The point defect Cl_Te (next to 2 Hf and 1 Sn) in SnHfTe4 [No. 74] (with 12.5% chlorine) was studied in r²SCAN, where its density of states within about 0.4 eV of the Fermi energy equals 0.308 states/eV per atom.

The point defect Cl_N (site 1 of 2) in Zr2HfCN2 [No. 44] (with 10% chlorine) was studied in revPBE, where its density of states within about 0.4 eV of the Fermi energy equals 0.285 states/eV per atom.

Within r²SCAN, TiSnSe4 [Imma] is found to have a density of states within about 0.4 eV of the Fermi energy of 0.259 states/eV per atom.

Within r²SCAN, C substituting for N (next to 2 Ti and 4 Zr) in Zr4Ti4N5 [P-4m2] (20% C) is found to have a density of states within about 0.4 eV of the Fermi energy of 0.549 states/eV per atom.

Within PBE, PtSSe [P3m1] is found to have a density of states within about 0.4 eV of the Fermi energy of 0.180 states/eV per atom.

A neutral Nb vacancy in Nb2CN [Imm2] (32-atom cell) was studied in PBE, where its density of states within about 0.4 eV of the Fermi energy equals 0.465 states/eV per atom.

Within PBEsol, the point defect V_Sn[0] (site 2 of 2) in Sn3Eu [No. 123] (cell size N_atoms = 32) is found to have a density of states within about 0.4 eV of the Fermi energy of 1.205 states/eV per atom, a spin polarisation of the electronic states near the Fermi level of 7.42 %, a total spin moment m_s of the cell of 0.243 Bohr magnetons and a maximum atom-resolved spin moment of 6.731 Bohr magnetons.

Ba substituting for Sr in SrAg2AlSb [I4mm] (1 in 5) was studied in PBEsol, where its density of states within about 0.4 eV of the Fermi energy equals 0.292 states/eV per atom.

Within vdW-DF-C09, cubic Laves phase Ni2Hf is found to have a density of states within about 0.4 eV of the Fermi energy of 0.741 states/eV per atom.

Within r²SCAN, the point defect V_C[0] in Hf2CN [No. 12] (cell size N_atoms = 32) is found to have a density of states within about 0.4 eV of the Fermi energy of 0.229 states/eV per atom.

A sheet of MnFeP2Te6 was studied in PBE, where its density of states within about 0.4 eV of the Fermi energy equals 0.625 states/eV per atom and its maximum atom-resolved spin moment equals 2.957 Bohr magnetons.

InPtLa [No. 189] was studied in LDA, where its density of states within about 0.4 eV of the Fermi energy equals 0.672 states/eV per atom.